Calculated properties

titanium dioxide (space group Pna2₁), ε_[010] = +2%, uniaxial / HSE / computed band gap: 4.93 eV; vs measured: unstrained TiO2 (phase not stated): band gap = 3.03 eV (0 K, direct)